crystal	space group	case	theory	result
HfZr7AgAl2Pb4N4	Pm	-	r²SCAN	energy of formation -0.92 eV per atom
MgIr2	P63/mmc	-	r²SCAN	calculated band gap 0.00 eV
Ta8Nb3Ge3C6As3	C2/m	-	r²SCAN	density 11.36 g/cm³; energy above competing phases 85 meV/atom; cohesive energy 7.00 eV/atom; states at Fermi level 0.33 per eV per atom
ZnIn2SnSb4	I-42m	-	r2SCAN with spin-orbit coupling	band gap by r2SCAN with spin-orbit coupling 0.00 eV
Ti5Ru6Sb3	R3m	-	r²SCAN	energy of formation -0.68 eV per atom
CdGa2SnAs4	I-42m	-	HSE06+D3	energy of formation -0.26 eV per atom
InI	Cmcm	(150) surface	r2SCAN+rVV10	surface energy 0.28 J/m²
Li2Ba2Mg2Al2GeSiN8	P-4	-	PBEsol, at the ground state's structure	estimated depth of Ce³⁺'s 5d level below the conduction band 0.92 eV